CsTlV2O6 (space group C2/c) by r2SCAN => electrons per atom (filled shells, Cs 5p) 5.9, band centre from the valence band top (filled shells, Cs 5p) -6.19 eV, electrons per atom (filled shells, Tl 6s) 1.8, band centre from the valence band top (filled shells, Tl 6s) -2.38 eV, electrons per atom (filled shells, Tl 6p) 0.5, band centre from the valence band top (filled shells, Tl 6p) -2.88 eV
YTeF (space group P4/nmm, #129) by r2SCAN => electrons per atom (filled shells, F 2p) 5.6, band centre from the valence band top (filled shells, F 2p) -7.16 eV
CuAlSnS4 (space group Imma, #74) by r2SCAN => electrons per atom (filled shells, Cu 3d) 9.7, band centre from the valence band top (filled shells, Cu 3d) -1.43 eV, electrons per atom (filled shells, Al 3p) 1.7, electrons per atom (filled shells, Sn 5s) 1.2, band centre from the valence band top (filled shells, Sn 5s) -8.29 eV, electrons per atom (filled shells, Sn 5p) 2.0
SrPbGeO5 (space group C2/c) by r2SCAN => electrons per atom (filled shells, Ge 4p) 1.0, band centre from the valence band top (filled shells, Ge 4p) -3.28 eV, electrons per atom (filled shells, O 2p) 5.0, band centre from the valence band top (filled shells, O 2p) -1.70 eV
Ca2Os2Ge2C (space group C2/m, #12) by r2SCAN => electrons per atom (filled shells, Os 5d) 7.1, band centre from the Fermi level (filled shells, Os 5d) -3.03 eV, electrons per atom (filled shells, Ge 4s) 1.5, band centre from the Fermi level (filled shells, Ge 4s) -9.08 eV, electrons per atom (filled shells, Ge 4p) 3.2, band centre from the Fermi level (filled shells, Ge 4p) -3.32 eV
Ca6Ge2NS (space group P21/c, #14) by r²SCAN+rVV10 => electrons per atom (filled shells, Ge 4s) 1.7, band centre from the Fermi level (filled shells, Ge 4s) -7.15 eV, electrons per atom (filled shells, Ge 4p) 4.2, band centre from the Fermi level (filled shells, Ge 4p) -0.69 eV, electrons per atom (filled shells, N 2p) 4.9, band centre from the Fermi level (filled shells, N 2p) -1.82 eV
Nb7Te6 (space group P-1, #2) by r2SCAN => electrons per atom (filled shells, Nb 4d) 4.4, band centre from the Fermi level (filled shells, Nb 4d) -2.34 eV, electrons per atom (filled shells, Te 5s) 1.7, band centre from the Fermi level (filled shells, Te 5s) -12.24 eV, electrons per atom (filled shells, Te 5p) 4.2, band centre from the Fermi level (filled shells, Te 5p) -3.99 eV
La3Ni2IrZn3 (space group P-62m) by r2SCAN => electrons per atom (filled shells, La 5d) 2.6, band centre from the Fermi level (filled shells, La 5d) -2.28 eV, electrons per atom (filled shells, La 4f) 0.2, band centre from the Fermi level (filled shells, La 4f) -1.57 eV, electrons per atom (filled shells, Ni 3d) 8.9, band centre from the Fermi level (filled shells, Ni 3d) -1.78 eV